## Na2Ti4O9 (sodium tetratitanate) (space group P-3c1)
DFT-r2SCAN results
D_calc: 3.71 g/cm3
decomposition energy ΔEd (compound minus competing phases): 12 meV per atom
cohesive energy Ec: 6.17 eV per atom

## Cs2HgInBi2 (space group Ibam)
r²SCAN+rVV10 results
V/N: 40.3 Å^3/atom

## CsTi2TaS6 (space group P6_3/mcm), (11-20) face
DFT-r2SCAN results
surface formation energy: 0.36 J/m^2

## Ca8Ga12O25(O2) (space group Amm2), (311) face
DFT-r2SCAN results
surface formation energy: 1.13 J/m^2

## CaPb2O3 (space group Pnma)
r²SCAN+rVV10 results
modulus of rigidity (G): 19 GPa
E: 48 GPa

## Nb2WRe5N12 (space group Amm2), rich: N
DFT-PBEsol results
surface energy of the most stable facet and termination in the N-rich limit: 0.62 J/m^2
WF of the most easily formed facet in its most stable termination at the nitrogen-rich chemical potential limit: 7.26 eV

## Y2Co3NiGe4 (space group P-4m2), (001) face, slab: large
RPBE results
RPBE adsorption energy of H: -0.12 eV
RPBE adsorption energy of N: -0.23 eV
difference in energy of adsorption (H minus N) at the GGA-RPBE level: 0.10 eV

## CaCu3Ti2Ta2O12 (space group Pn-3)
DFT-r2SCAN results
modulus of rigidity (G): 102 GPa
E: 265 GPa

## Y5MgAl3 (space group P63/mcm)
DFT-r2SCAN results
incompressibility: 56 GPa

## lanthanum orthoferrite (LaFeO3)
r²SCAN+U+rVV10 results
maximum magnetic moment on an individual atom: 3.92 μ_B
spontaneous magnetization: 0.00 T
energy gain of the FM state over the most stable alternative spin configuration: -246 meV per magnetic atom
measured: ordered moment = 4.6 μB (for Fe), saturation magnetisation = 0.00829 T (orthoferrite (perovskite), 298 K, weak net moment of canted antiferromagnet)

## K16Hg5Te8 (space group P4/mmm)
DFT-r2SCAN results
V/N: 38.9 Å^3/atom

## MgAu3 (space group I4/mmm)
DFT-r2SCAN results
D_calc: 14.79 g/cm3
decomposition energy ΔEd (compound minus competing phases): 5 meV per atom
cohesive energy Ec: 3.40 eV per atom
electronic density of states at the Fermi level N(EF): 0.24 per eV per atom